Calculated properties

At the DFT-PBEsol level, CsNbS3 (space group Amm2) shows an electron effective mass m* of 0.83 mₑ.
At the DFT (LDA) level, BAl3Sb4 (space group P-4m2) (remark: doubtful: the gap is so narrow that the bands may be inverted) shows an electron effective mass m* of 0.11 mₑ.
According to DFT-PBEsol, B2NP (space group Pmc21) has an electron effective mass m* of 0.37 mₑ.
At the r²SCAN+D3(BJ)-ATM level, SrYAuSeTe2 (space group Cmcm) (remark: doubtful) shows an electron effective mass m* of 0.84 mₑ.
At the DFT-PBEsol level, CsVCl6 (space group F-43m) shows an electron effective mass m* of 2.21 mₑ.
According to r²SCAN+rVV10, In2SSe2 (space group I4_1md) has an electron effective mass m* of 0.24 mₑ.
According to DFT (r2SCAN), NaTlFe2O4 (space group C2) (remark: doubtful: it relaxed to a cell whose proportions differ from the given one's by over 8%) has an electron effective mass m* of 3.90 mₑ.
According to hybrid DFT (HSE06), KNaAu2Se2 (space group Amm2) has an electron effective mass m* of 0.39 mₑ.
According to revTPSS, CsK2H6N3 (space group Cm) has an electron effective mass m* of 0.44 mₑ.
According to r²SCAN+D3(BJ), AsSeBr (space group P3m1) has an electron effective mass m* of 0.44 mₑ.
According to AK13, CuBS2 (space group P2_1) has an electron effective mass m* of 0.94 mₑ.
At the DFT (r2SCAN) level, BaSrHf3O8 (space group Cm) shows an electron effective mass m* of 0.76 mₑ.